Computed values

intermetallic Nb$_{5}$Bi(100) slab [Cmmm, No. 65], d$_{slab}$ = 6.9 Å
functional: r2SCAN+SOC
work function: 4.44 eV

Y2Pd2In [P4/mbm], Ni substituting for Pd, 1 in 12
functional: DFT (PBEsol)
substitution energy: 0.96 eV

FeCu8 [I4/mmm], (001) surface, 5.3 Å film
functional: DFT (r2SCAN)
remark: not the ground state
density of states within about 0.2 eV of the Fermi level: 0.466 states/eV per atom
largest spin moment on one atom: 3.321 μB

Nb$_{3}$WNi$_{4}$Ge$_{4}$ (niobium tungsten nickel germanide) [Pm, No. 6]
functional: DFT (LDA)
remark: doubtful: it includes the strain energy of another functional's geometry
energy of formation: -0.46 eV per atom

Sc$_{2}$Ir$_{6}$B (scandium iridium boride) [Fm$\bar{3}$m, No. 225], (111) face, d$_{slab}$ = 4.6 Å
functional: DFT (r2SCAN)
mean distance to the nearest neighbour: 2.236 Å
distance between the film's outermost nuclei: 2.628 Å
shortest distance between two atoms: 2.077 Å

ZnIn2Se4 [I41/amd], Ga substituting for Zn, 1 in 4
functional: DFT (PBEsol)
density of states within about 0.4 eV of the Fermi level: 0.133 states/eV per atom

Mn2PtGe [P4/mmm], In substituting for Ge, 1 in 8
functional: DFT (r2SCAN)
lattice constant a: 3.952 Å
lattice constant c: 3.868 Å
mean distance from the doped site to its 12 nearest neighbours: 2.832 Å
change in volume per atom: 1.107 %

ZrTaAg [P4/nmm], (100) surface, 5.1 Å film
functional: DFT (r2SCAN)
work function: 3.63 eV

V3WMo4 [P4/mmm], neutral W vacancy, 32-atom cell, from the pure elements
functional: MACE-MPA-0 (machine-learned potential)
defect formation energy: 3.71 eV

In2SSe2, Te substituting for Se (site 1 of 2) in a sheet, 1 in 8
functional: HISS
calculated widest gap near the Fermi level: 2.313 eV
calculated gap between filled and empty levels: 2.313 eV

Hf$_{2}$Ta$_{3}$Nb$_{2}$C$_{7}$ (hafnium tantalum niobium carbide) [I4mm, No. 107], N$_{C}$ (site 6 of 7), 7.14% N substitution
functional: DFT (r2SCAN)
density of states within about 0.4 eV of the Fermi level: 0.283 states/eV per atom

MgScMoO$_{4}$ (magnesium scandium molybdenum oxide) [Imma, No. 74]
functional: r2SCAN+D3(BJ)-ATM
energy of formation: -2.77 eV per atom

Al2GeSe [Pmmm]
functional: DFT (r2SCAN)
volume: 18.9 Å³ per atom

Ca3Pt3Cu [Cmcm], neutral C interstitial, 42-atom cell, from the pure elements
functional: hybrid DFT (HSE06)
remark: doubtful: it includes the strain energy of another functional's geometry
defect formation energy: 2.14 eV

PtNi$_{3}$Ge$_{2}$ (platinum nickel germanide) [P4mm, No. 99]
functional: hybrid DFT (HSE06)
elastic constant C33: 340.8 GPa
elastic constant C44: 41.40 GPa
Poisson's ratio (Hill average): 0.376

ordered In$_{0.125}$Ga$_{0.875}$P$_{0.625}$As$_{0.375}$ [Cm, No. 8]
functional: DFT (LDA)
calculated widest gap near the Fermi level: 0.761 eV
calculated gap between filled and empty levels: 0.761 eV